First-principles data

When ZnO in the P63mc structure containing 8.8×10²⁰ cerium impurities per cubic centimeter on 2.08% of the zinc lattice positions (neutral dopant superlattice, lattice fixed at the undoped r2SCAN value, Cs site, without SOC) is calculated with TASK on r2SCAN geometries (remark: not checked against measurements; another form is close in energy, and other methods may prefer it; the relaxation didn't fully converge), the mean energy of the minority-spin Ce f level in the conduction band (above the valence band edge) is 4.79 eV, the bottom of the minority-spin Ce f level in the conduction band (above the valence band edge) is 4.36 eV, the top of the minority-spin Ce f level in the conduction band (above the valence band edge) is 5.46 eV, the filling of the minority-spin Ce f level in the conduction band is 0.0 % and the share on Ce of the minority-spin Ce f level in the conduction band is 82 %.